According to revPBE+D3(BJ), CaMgGe4O10 (space group P1) (remark: doubtful: it includes the strain energy of another functional's geometry) has a formation energy of -2.01 eV/atom.

At the DFT-PBE level, the (0001) surface of Ni2Ga3 (space group P-3m1) (14.8 Å film) shows a work function of 4.45 eV.

At the rSCAN level, germanium incorporated on the silicon sublattice (Ge_Si) in C40 TaSi2 (doped with 16.7% germanium) shows a density of states within about 0.4 eV of the Fermi level of 0.283 states/eV per atom.

At the r2SCAN+D3(BJ) level, mercury incorporated on the gallium sublattice (Hg_Ga) in β-GaS (doped with 25% mercury) (remark: doubtful) shows a net spin moment of the cell of 0.203 μB and a largest spin moment on one atom of 0.136 μB.

According to optB86b-vdW, Ru4GeP (space group P4mm) has a volume of 14.2 Å³/atom.

According to DFT-PBEsol, HfVN2(11-20) surface (space group P-6m2) (5.9 Å thin film) has a density of states within about 0.2 eV of the Fermi level of 0.721 states/eV per atom.

According to DFT-PBEsol, Sn4SiGe3 (space group P3m1) has a calculated gap between filled and empty levels of 0.000 eV.

When the (110) surface of GaP (F-43m) is measured, the surface energy is 1.5 J/m² (single crystal, (110) face, indentation bend fracture). At the WC level, the (110) surface of zinc-blende GaP (space group F-43m) (21.1 Å film) shows a surface energy of 0.87 J/m2.

At the DFT-PBEsol level, the (10-10) surface of TiSiC2 (space group P63mc) (11.2 Å film) shows an electron affinity of 4.40 eV.

According to DFT-r2SCAN, a neutral niobium monovacancy (V_Nb) in Hf2NbCN2 (space group P3m1) (supercell size: 24 atoms) has a mean outward shift of the defect site's first shell of neighbours of 0.080 Å and a largest shift of a host atom of 0.147 Å.

At the MACE-MPA-0 (machine-learned potential) level, a neutral As vacancy (site 4 of 4) in Al4PAs3 (space group Cm) (32-atom cell, from the pure elements) shows a formation energy of 3.43 eV.

According to PET-MAD-S 1.6 (machine-learned potential), ordered Si0.5Ge0.5 (space group P3m1) has a formation energy of 0.01 eV/atom.